Q: What does DFT-HSE06 give for a Se substitutional on O in alpha-quartz germanium oxide (remark: this charge state isn't settled)?
A: The minimum Se–O interatomic distance in charge state +4 is 1.75 angstrom, the Se dopant offset from the lattice site at q = +4 is 1.04 angstrom, the minimum Se–O interatomic distance in charge state +3 is 1.71 angstrom, the Se dopant offset from the lattice site at q = +3 is 1.28 angstrom, the minimum Se–O interatomic distance in charge state +2 is 1.90 angstrom and the Se dopant offset from the lattice site at q = +2 is 1.23 angstrom.

Q: What does DFT-r2SCAN give for a Se substitutional on O in Aurivillius-phase SBT in Cmc2$_{1}$, orthorhombic (at the 8b Wyckoff position with 1 Ta nearest neighbours, average distance 1.89 Å)?
A: The minimum Se–O interatomic distance in charge state +6 is 1.74 angstrom, the Se dopant offset from the lattice site at q = +6 is 1.37 angstrom, the minimum Se–Ta interatomic distance in charge state 0 is 2.48 angstrom and the Se dopant offset from the lattice site at q = 0 is 0.61 angstrom.

Task: estimate the DFT-r2SCAN result for a Se substitutional on O in rhombohedral barium titanium oxide.
Answer: minimum Se–O interatomic distance in charge state +4 1.79 angstrom, Se dopant offset from the lattice site at q = +4 0.96 angstrom, minimum Se–O interatomic distance in charge state +2 1.89 angstrom, Se dopant offset from the lattice site at q = +2 0.25 angstrom, minimum Se–Ti interatomic distance in charge state 0 2.33 angstrom and Se dopant offset from the lattice site at q = 0 0.08 angstrom